triclinic MnC₁₈N₅H₁₆O₄ [P1̄], uniaxially strained by +3% along [001]
functional: DFT-r2SCAN
remark: doubtful
harmonic mean of the directional hole effective masses: 1.464 m₀

CdSnZn2Te4 [I-4]
functional: DFT-r2SCAN
harmonic mean of the directional hole effective masses: 0.488 m₀

carbon tetrafluoride phase II, at 1 gigapascals
functional: optB86b-vdW
remark: doubtful
harmonic mean of the directional hole effective masses: 7.879 m₀

orthorhombic CsKNb₂O₆ [Amm2]
functional: DFT-PBEsol
remark: doubtful
harmonic mean of the directional hole effective masses: 1.660 m₀

Tl4CdHgSi2Te8 [P-42m]
functional: vdW-DF-cx
harmonic mean of the directional hole effective masses: 0.615 m₀

B6P5As [Cm]
functional: BEEF-vdW
harmonic mean of the directional hole effective masses: 0.287 m₀

cubic Tl₂SnI₆ [Fm3̄m]
functional: mBJ
remark: doubtful
harmonic mean of the directional hole effective masses: 0.970 m₀

delafossite ScCuO2 [R-3m], +3% biaxial strain in the (0001) plane
functional: r2SCAN-L
remark: doubtful
harmonic mean of the directional hole effective masses: 1.056 m₀

monoclinic Pb₂P₂O₇ (lead pyrophosphate) [C2/m]
functional: DFT-PBEsol
harmonic mean of the directional hole effective masses: 0.780 m₀
median of the optical transition energies: 7.827 eV

triclinic Sc₃AuO₆ [P1̄]
functional: DFT-PBEsol
harmonic mean of the directional hole effective masses: 1.689 m₀

tetragonal CS₂ (carbon disulfide) [P4₂/mnm]
functional: DFT-HSE06
remark: doubtful
harmonic mean of the directional hole effective masses: 1.135 m₀

hexagonal Xe (xenon) [P6₃/mmc]
functional: rev-vdW-DF2
harmonic mean of the directional hole effective masses: 1.550 m₀

orthorhombic Ca₃YNP₂ [Immm]
functional: DFT-PBEsol
harmonic mean of the directional hole effective masses: 0.253 m₀

monoclinic K₂Cd₂STeSe [Cm], under biaxial strain of +0.75% in the (001) plane
functional: DFT-PBEsol
remark: doubtful
harmonic mean of the directional hole effective masses: 0.480 m₀

cubic perovskite sodium niobate, at 8 gigapascals
functional: v2-sregTM
remark: doubtful
harmonic mean of the directional hole effective masses: 1.553 m₀

monoclinic CaTiP₂O₈ [C2/m]
functional: DFT-PBEsol
remark: doubtful
harmonic mean of the directional hole effective masses: 3.405 m₀